EAM (force field) gives Mo1 Ti1 [#51] (superlattice period 2 + 2) (remark: doubtful: it relaxed to a cell whose proportions differ from the given one's by over 8%) a V/N of 17 Å³/atom.
rSCAN predicts that Ag1 Mo1 Nb1 Ru4 Ti1 [#123] (superlattice period 1 + 1) (remark: doubtful: it includes the strain energy of another functional's geometry) has an E_f of -0.1 eV atom⁻¹.
r2SCAN gives Ca2Co3Pb [R-3m] a density of states within about 0.4 eV of the Fermi energy of 0.583 states/eV per atom, a spin polarization near EF of -47.76 % and a maximum local spin moment of 1.752 μB.
BEEF-vdW gives Mo1 Nb1 S4 [#160] (superlattice period 2 + 2) a V/N of 20 Å³/atom.
BEEF-vdW gives Cu4 Rh1 [#87] a V/N of 13 Å³/atom.
optB88-vdW gives Ag2 Ge1 S1 Te2 [#36] (remark: doubtful: it includes the strain energy of another functional's geometry) an E_f of 0.0 eV atom⁻¹.
PBEsol gives CrCo2Ru [I-4m2] a ρ_calc of 10.11 g/cm^3, an average nearest-neighbor distance of 2.495 Å, an a-axis lattice constant of 3.575 Å, a c of 6.963 Å and an average distance between Co and its 12 nearest neighbours of 2.506 Å.
PET-MAD-S 1.6 (machine-learned potential) predicts that As2 Mo1 Nb1 [#7] (superlattice period 2 + 2) has a bulk modulus of 161 GPa.
r2SCAN predicts that ordered Zr0.5Ti0.5Te [#187] (superlattice period 2 + 2) has an E_f of -0.9 eV atom⁻¹.
HSE12s+SOC predicts that HfTiInAl [P4mm] has a calculated band gap of 0.0 eV.
r2SCAN predicts that Co4 Hf1 Zn1 [#216] (remark: doubtful) has a Voigt–Reuss–Hill shear modulus of 15.66 GPa, an aggregate Young's modulus Y (VRH) of 45.60 GPa, an elastic stiffness c11 of 177.1 GPa, an elastic stiffness c12 of 170.7 GPa, an elastic stiffness c44 of 38.18 GPa and an ω_max(Γ) of the simulation cell of 358.3 1/cm.
r2SCAN gives Ag1 In4 Ni1 [#127] (superlattice period 2 + 2) a ρ_calc of 8.498 g/cm^3, an average nearest-neighbor distance of 2.775 Å, an a-axis lattice constant of 6.616 Å, a c of 11.18 Å, an average distance between Ag and its 10 nearest neighbours of 2.905 Å and an average distance between Ni and its 10 nearest neighbours of 2.764 Å.
r2SCAN predicts that Cd1 Pb2 S2 Se2 Sn1 [#6] (superlattice period 1 + 1) has an E_f of -0.6 eV atom⁻¹.
PBEsol predicts that Ba3SrCa4Sn4 [Pm] has a V/N of 36 Å³/atom.
RPA@r2SCAN gives Ag1 Cu2 Pt1 [#10] (superlattice period 1 + 1) an E_f of 0.0 eV atom⁻¹.
r2SCAN+SOC gives Ag1 In1 [#62] a density of states within about 0.4 eV of the Fermi energy of 0.304 states/eV per atom.